a-InGaZnO4 (cooling rate 3 K/ps), O atom (bonded to 1 In, 1 Ga and 2 Zn at 1.83 to 2.13 Å), defect-free, quenched sample 5 | r2SCAN with semicore states (remark: such values missed their lab check; a learned potential made the glass; the sign means little, as η is near 1) | NQCC C_Q for ¹⁷O 2.46 MHz